First-principles data

Compound; Symmetry; System; Method; Remark; Result
strontium hydride bromide; P4/nmm; (100) facet, film thickness 6.3 Å; r2SCAN; -; "geometric slab thickness excluding atomic radii 4.491 Å; shortest interatomic distance 2.385 Å"
nickel hydride; Fm-3m; (110) facet, film thickness 6.5 Å; r2SCAN; -; "geometric slab thickness excluding atomic radii 5.055 Å; shortest interatomic distance 1.720 Å"
SrGa2H2; P-3m1; (11-20) surface, 4.4 Å film; PBE; -; "geometric slab thickness excluding atomic radii 2.686 Å; shortest interatomic distance 1.734 Å"
HInO2; Pmn21; (100) facet, film thickness 4.9 Å; LDA; -; geometric slab thickness excluding atomic radii 3.440 Å
alpha-HAlO2; -; (010) facet, film thickness 7.1 Å; PBEsol; -; "geometric slab thickness excluding atomic radii 6.207 Å; shortest interatomic distance 1.018 Å"
monoclinic HfO2; P21/c; (001) surface, 7.8 Å film; PBEsol; -; geometric slab thickness excluding atomic radii 7.175 Å
Ca2NH; P-3m1; (10-10) surface, 15.0 Å film; PBEsol; -; "geometric slab thickness excluding atomic radii 13.43 Å; shortest interatomic distance 2.246 Å"
trigonal tellurium; -; (0001) facet, film thickness 7.9 Å; PBE; -; geometric slab thickness excluding atomic radii 5.160 Å
LiMgH3; R3c; (11-20) facet, film thickness 7.4 Å; PBE; -; "geometric slab thickness excluding atomic radii 7.021 Å; shortest interatomic distance 1.809 Å"
Zn5S4Te; I-4m2; (100) surface, 3.9 Å film; PBEsol; doubtful: the cells may differ in a second way, such as a distortion that only some of them made, so their differences needn't come from the stated change; geometric slab thickness excluding atomic radii 6.095 Å
potassium hydrosulfide; P21/m; (010) facet, film thickness 12.2 Å; PBEsol; -; "geometric slab thickness excluding atomic radii 10.81 Å; shortest interatomic distance 1.361 Å"
Fe2Ni; Cmme; (110) facet, film thickness 5.8 Å; PBEsol; doubtful: the cell's symmetry or starting geometry may have kept it from a lower structure; geometric slab thickness excluding atomic radii 4.565 Å
LiH; Fm-3m; (001) surface, 10.1 Å film; r2SCAN; doubtful; "geometric slab thickness excluding atomic radii 7.954 Å; shortest interatomic distance 1.948 Å"
ordered Sr0.5Ba0.5H2; P4/mmm; (101) facet, film thickness 10.6 Å; PBE; -; "geometric slab thickness excluding atomic radii 8.689 Å; shortest interatomic distance 2.522 Å"
HCdOCl; P63mc; (11-20) facet, film thickness 7.3 Å; r2SCAN; -; "geometric slab thickness excluding atomic radii 6.165 Å; shortest interatomic distance 0.964 Å"
PbF2; Fm-3m; (111) surface, 13.6 Å film; PBEsol; -; geometric slab thickness excluding atomic radii 11.53 Å
NaHFCl; R3m; (11-20) facet, film thickness 8.1 Å; PBE; -; "geometric slab thickness excluding atomic radii 6.997 Å; shortest interatomic distance 1.014 Å"
NaLiGaH2; I4mm; (110) facet, film thickness 4.3 Å; PBE; -; "geometric slab thickness excluding atomic radii 2.512 Å; shortest interatomic distance 1.762 Å"
wolframite nickel tungstate; -; (001) facet, film thickness 9.7 Å; LDA; -; geometric slab thickness excluding atomic radii 8.868 Å
hexagonal PrH3O3; -; (0001) facet, film thickness 7.5 Å; PBE; -; "geometric slab thickness excluding atomic radii 7.123 Å; shortest interatomic distance 0.972 Å"
cotunnite-type strontium hydride; Pnma; (001) facet, film thickness 10.8 Å; r2SCAN; -; "geometric slab thickness excluding atomic radii 9.474 Å; shortest interatomic distance 2.390 Å"
Na2HCl; R-3m; (11-20) facet, film thickness 3.7 Å; PBEsol; -; "geometric slab thickness excluding atomic radii 2.403 Å; shortest interatomic distance 2.152 Å"
monoclinic sodium hydroxide; -; (010) facet, film thickness 8.4 Å; r2SCAN; -; "geometric slab thickness excluding atomic radii 7.839 Å; shortest interatomic distance 0.961 Å"
holmium bismuthide; Fm-3m; (001) facet, film thickness 6.3 Å; PBEsol; doubtful; geometric slab thickness excluding atomic radii 3.533 Å